DFT results

PBE+D3(BJ) gives Ga2TeS (space group P-6m2) a mass per unit volume of 4.858 g/cm³, a mean distance to the closest neighbouring atom of 2.479 Å, a unit-cell edge length a of 3.857 Å, a unit-cell parameter c of 15.87 Å and a Te–neighbour distance averaged over the 3 closest atoms of 2.623 Å.
HSE06@PBE gives a rock-salt SrS(001) slab (14.9 Å film) a theoretical Eg (direct) of 3.504 eV. Experiment gives bulk SrS (NaCl type, Fm-3m) a smallest direct gap of 4.83 eV (single crystal, 2 K, direct gap at X point).
MACE-MPA-0 (machine-learned potential) gives Zn2InAl3O8 (space group Cm) a bulk modulus B of 177 GPa.
DFT-r2SCAN predicts that Li2BiNbO6 (space group #146) (remark: doubtful: it includes the strain energy of another functional's geometry) has an enthalpy of formation of -2.02 eV/atom.